Calculated properties

YAG (Y3Al5O12) (Ia-3d), interstitial Cr by HSE06 (remark: a lower state may be missing; less sure for a partly filled d or f shell; the host's gap may be too narrow; this method missed its lab check) → transition level above valence band (+4/+3) 0.89 eV, transition level below conduction band (+4/+3) 5.39 eV, transition level above valence band (+3/+2) 3.19 eV, transition level below conduction band (+3/+2) 3.09 eV, transition level above valence band (+2/+1) 4.61 eV, transition level below conduction band (+2/+1) 1.67 eV
beta-Si$_3$N$_4$ (P6$_3$/m), complex of a magnesium substitutional on silicon and a titanium substitutional on silicon, spin magnetic moments of 1 and 0 μB in charge states +1 and 0, respectively by HSE06 → transition level above valence band (+1/0) 0.16 eV, transition level below conduction band (+1/0) 5.60 eV
an extra Mg atom in amorphous Na2Si2O5, mean over cells' lowest sites by r2SCAN (remark: not checked against measurements; a learned potential made the glass; a charge between them is left out, as it didn't stay on the guest) → transition level above valence band (+2/0) 3.47 eV
MgO (Fm-3m), complex of a gallium substitutional on magnesium and a gallium substitutional on magnesium, most stable geometry for each charge state by HSE06 (remark: the pair may not be bound; not checked against measurements) → transition level above valence band (+2/0) 5.28 eV, pressure coefficient of the transition level's height above the valence band (+2/0) 38 meV/GPa, pressure coefficient of the transition level's depth below the conduction band (+2/0) 27 meV/GPa
alpha-Al2O3 (R-3c), Si on Al's site, net spin 0 μB at charge +1 and 1 μB at charge 0 by HSE06 (remark: one charge is never the lowest (negative U)) → transition level above valence band (+1/0) 7.65 eV, transition level below conduction band (+1/0) 0.46 eV
aluminum atom replacing tungsten next to a missing selenium atom in a free-standing 2H-WSe$_2$ monolayer by rev-vdW-DF2 (remark: such values missed their lab check) → transition level above valence band (-1/-2) 1.94 eV, transition level below conduction band (-1/-2) -0.34 eV, transition level relative to the vacuum level (-1/-2) -3.38 eV
W on Se's site in free-standing monolayer 2H-MoSe2 by rev-vdW-DF2 (remark: such values missed their lab check) → transition level above valence band (+2/+1) -0.31 eV, transition level below conduction band (+2/+1) 1.81 eV, transition level relative to the vacuum level (+2/+1) -5.85 eV, transition level above valence band (+1/0) 0.39 eV, transition level below conduction band (+1/0) 1.11 eV, transition level relative to the vacuum level (+1/0) -5.15 eV
ordered Mg$_{0.75}$Cd$_{0.25}$Te (P-43m), hafnium substitutional on magnesium, alloy with an ordered atomic arrangement by G₀W₀@r²SCAN + r²SCAN+rVV10 relaxation energies (remark: spin-orbit coupling matters here, and is left out; less sure for a partly filled d or f shell; the host's gap may be too narrow; not converged with the cell's size; not checked against measurements) → transition level above valence band (+2/+1) 1.90 eV, transition level above valence band (+1/0) 2.49 eV, transition level above valence band (0/-1) 3.02 eV